Calculated properties

Task: estimate the HSE06 on r²SCAN geometries result for an O atom (bonded to 1 In and 2 Zn at 1.87 to 2.04 Å) in amorphous InGaZnO4 (defect-free, quenched sample 7) (remark: such values missed their lab check; a learned potential made the glass; the sign means little, as η is near 1).
Answer: ¹⁷O quadrupolar coupling constant C_Q -3.38 MHz

Q: What does PBEsol on rescaled r²SCAN geometries give for a free-standing 0.94 nm diameter [10-10] nanowire of Ru [P63/mmc] (24 atoms per repeat) (remark: not checked against measurements)?
A: The formation energy per atom relative to the parent bulk crystal at 0 K is 1.302 eV/atom and the excess energy normalized by the nominal surface area at 0 K is 3.66 J m-2.

Q: What does transition-state theory on ωB97M-V//r²SCAN+rVV10 give for the reaction O-H* + Si2Cl6 → O-Si(SiCl3)Cl2* + HCl on amorphous SiO2 with 4.1 OH per nm² (1.45 nm² cell, gas at 10 Pa) (remark: r2SCAN+rVV10 missed its lab check on sticking probabilities; one patch of a glass that a learned potential made; the saddle may be that of another motion; the slab has a lower form)?
A: The log10 of the net rate per site in s⁻¹ at 150 °C, ignoring competing reactions is -2.7, the log10 of the net rate per site in s⁻¹ at 250 °C, ignoring competing reactions is -2.5, the log10 of the net rate per site in s⁻¹ at 350 °C, ignoring competing reactions is -2.4 and the log10 of the net rate per site in s⁻¹ at 450 °C, ignoring competing reactions is -2.2.

Q: What does r²SCAN-D4//PBE0-D3(BJ) give for the gas-phase reaction Sr(OiPr)2 → SrH(OiPr) + Me2CO (remark: not checked against measurements)?
A: The reaction enthalpy ΔHr at T = 298 K is 211.0 kJ mol⁻¹.

Task: estimate the B3LYP-D4/C-PCM result for the first intermediate in the aqueous cleavage of the Si-O bond of SiF3-OSiH3 (a cluster model of SiO2) by water (3 further explicit waters, in pure water, associative path; at this point: adduct).
Answer: distance between the central Si and the leaving O 1.646 angstrom

Task: estimate the r²SCAN+rVV10 result for a free-standing (010) slab of monoclinic (P21/c) HfO2 with 6 cation layers (1 O replaced by NH on each surface per 26 Å² cell) (remark: not checked against measurements).
Answer: size of the in-plane polar shift between the cation and anion sublattices in the middle of the film 0.053 angstrom and magnitude of the out-of-plane cation–anion polar displacement at the film center 0.000 angstrom

Q: What does rev-vdW-DF2 give for the reaction Si2H6* + Cl* → SiH3SiH2* + HCl* on Si-terminated hexagonal MoSi2(10-11) (remark: this method missed its lab check)?
A: The ΔE‡ from the separately adsorbed reactants is 1.72 eV.

Q: What does r2SCAN give for the complex formed by a C interstitial defect and a F interstitial defect in c-elemental silicon (charge 0, Cs symmetry, local vibrational mode: the 2nd highest of 3)?
A: The wave number within the harmonic approximation is 845 cm^-1, the harmonic frequency calculated in the 64-atom host supercell with one k-point is 849 cm^-1 and the vibrational frequency in the harmonic approximation with the defect's C labelled as ¹³C rather than ¹²C is 819 cm^-1.

Q: What does HSE06 on r²SCAN geometries give for an In atom (bonded to 6 O; 3.88 Å from the defect) at interstitial H (charge +1; as a hydroxyl; nearest metals In at 2.3 Å, Ga at 2.6 Å, In at 2.6 Å, In at 2.7 Å and Ga at 2.9 Å) in amorphous oxide with a metal composition of In:Ga:Zn = 2:2:1 (remark: such values missed their lab check, which had only other elements; a learned potential made the glass)?
A: The nuclear quadrupole interaction constant C_Q(¹¹⁵In) is -158 MHz.

Q: What does r2SCAN give for the (100) surface plane of nickel monosilicide [Pnma, no. 62] (MnP-type structure, axes b < a < c, 15.3 Å slab, relaxed in the 1×1 cell, cut between atomic planes 0.87 Å apart, with Ni outermost on one side and Si on the other, on the side cut with Ni outermost, for the Ni atom 1.02 Å below the outermost atom) (remark: r2SCAN probably overstates the clean faces' magnetism)?
A: The z − z_bulk (z along the outward surface normal) is -1.19 angstrom, the lateral displacement relative to the bulk-terminated position is 1.89 angstrom, the q_Bader is -0.48 e and the shortest Ni-Si interatomic distance is 2.246 angstrom.

Task: estimate the r²SCAN+rVV10 result for CH3COOH on the clean Ni(111) surface (molecularly adsorbed at 1.20 per nm²).
Answer: surface preparation energy (distortion to the adsorption geometry) 0.09 eV, adsorbate preparation energy 0.11 eV, ΔE_int of the deformed adsorbate and slab -1.11 eV and nonlocal vdW term of the adsorption energy -0.27 eV

Q: What does ωB97M(2)//PBE0-D3(BJ) give for the gas-phase reaction CoH(PF3)4 → CoH(PF3)3 + PF3 (remark: the same calculation in ωB97M-V missed its lab check)?
A: The reaction enthalpy ΔrH at T = 298 K is 238.1 kJ mol⁻¹.

Q: What does ωB97M-V//ωB97X-D3(BJ) give for O⁺ loss from the rearranged gas-phase SnOBr⁺ ion to give SnBr (remark: not checked against measurements)?
A: The ΔE_diss(0 K) is 8.87 eV.

Q: What does HSE06 give for interstitial hydrogen in amorphous gallium zinc oxide (Ga:Zn = 1:5) (mean over 16 sites with 3 Zn around the hydroxyl's O) (remark: a learned potential made the glass; not checked against measurements)?
A: The lowest single-step proton hopping barrier between O atoms, charge state +1 is 0.81 eV.

Q: What does rev-vdW-DF2 give for MoO2Cl2(ads) → MoOCl2(ads) + O(ads) on Si-terminated Mo3Si(110) (remark: it probably has a faster way to split)?
A: The length of the breaking Mo-O bond in the transition state is 2.71 angstrom, the transition-state imaginary-mode wavenumber with immobile slab atoms, sign dropped is 199 cm^-1, the net Bader charge of the adsorbate at the transition state is -2.72 e and the zero-point energy contribution to the forward activation barrier is -0.03 eV.

Task: estimate the scalar-relativistic MP2 result for the Ne + Pt system (two neutral atoms in free space) (pair energy minus the sum of the isolated-atom energies, lowest state found) (remark: not checked against measurements; lacks spin-orbit coupling, which matters here).
Answer: two-body interaction energy at 0.9 Å separation 137.5 eV, two-body interaction energy at 1 Å separation 85.70 eV, two-body interaction energy at 1.1 Å separation 52.92 eV, two-body interaction energy at 1.2 Å separation 32.31 eV, two-body interaction energy at 1.3 Å separation 19.54 eV and two-body interaction energy at 1.4 Å separation 11.75 eV

Task: estimate the PBE0-D3(BJ) result for gaseous TaF4(OSiMe3).
Answer: dipole moment 4.69 D, HOMO energy level -9.08 eV, calculated H-L gap 7.60 eV, zero-point vibrational energy 326.2 kJ mol⁻¹, S°(298 K) 538 J/(mol K) and harmonic wavenumber of the strongest infrared band 1008 cm^-1

Q: What does HISS + transition-state theory with a kT/h prefactor give for a regular Si-O bond near the interface of SiO2 on the polar faces of GaN (1.3 Å into the amorphous SiO2 from interface 1, the Ga face, (0001), of GaN against SiO2, total charge 0, reaction: among the atoms of Si-O + H2, a step that breaks Ga-O and H-H and forms Ga-H and O-H) (remark: one path at one site in one model; a more direct path may be much lower; not checked against measurements)?
A: The lg(kf/s⁻¹), ZPE-corrected, at 125 °C is -21.9, the lg(kf/s⁻¹), ZPE-corrected, at 400 °C is -7.4, the base-10 logarithm of the reverse rate constant (s⁻¹) including zero-point energy at 125 °C is -19.0 and the base-10 logarithm of the reverse rate constant (s⁻¹) including zero-point energy at 400 °C is -5.7.

Task: estimate the r2SCAN result for gold dialuminide [Fm-3m, no. 225] (fluorite structure, uniaxial tension along [100], all other stress components relaxed).
Answer: true stress at 1% tensile strain 0.76 GPa, true stress at 2.5% tensile strain 1.86 GPa, true stress at 5% tensile strain 3.70 GPa, true stress at 7.5% tensile strain 5.43 GPa, true stress at 10% tensile strain 7.13 GPa and true stress at 12.5% tensile strain 9.11 GPa

Task: estimate the RPBE//rev-vdW-DF2 result for NH3* + Cl* → NH2* + HCl* on Ir(111) (remark: not checked against measurements).
Answer: ΔE_rxn (species adsorbed separately) 1.40 eV

Task: estimate the HSE06 on r²SCAN geometries result for an O atom (bonded to 2 In and 2 Zn; 2.71 Å from the defect) at interstitial H (charge -1; as H on metal; nearest metals In at 1.8 Å, In at 2.3 Å, Zn at 2.4 Å, Zn at 3.0 Å and Zn at 3.1 Å) in amorphous oxide with a metal composition of In:Ga:Zn = 2:1:1 (remark: such values missed their lab check; a learned potential made the glass; usually not the lowest form at this charge).
Answer: ¹⁷O quadrupolar coupling constant C_Q 2.29 MHz

Q: What does r²SCAN+rVV10 give for a shorted capacitor of (0001)-oriented wurtzite-type AlN with (001)-oriented, NiO2-terminated LaNiO3 electrodes (8 cation planes thick, cubic perovskite LaNiO3 strained to fit the film, single domain) (remark: not checked against measurements)?
A: The second in-plane principal strain ε2 of the electrode lattice-matched to the film (tension positive) is -3.7 % and the major principal strain imposed on the electrode to fit the film (positive in tension) is 0.1 %.

Task: estimate the PBEsol result for vacancy-compensated Zn-doped Hf0.5Zr0.5O2 in the antipolar Pbca structure, 3.12% Zn on cation sites, 1.56% V_O on O sites (no applied stress, one SQS realization with cell contents Zr16Hf15ZnO63) (remark: not checked against measurements).
Answer: calculated band-gap energy (counting any defect levels) 3.68 eV

Task: estimate the r²SCAN-D4/SMD//B3LYP-D4 result for the formation of Ga(OH)3(H2O) and SbH3 from H2O and Ga(OH)2(SbH2)(H2O) in aqueous solution (solutes in molecular (undissociated) form, 1 M in pure water, implicit solvation only) (remark: checked against only a few measurements).
Answer: ΔrG(25 °C) 0.5 kJ mol⁻¹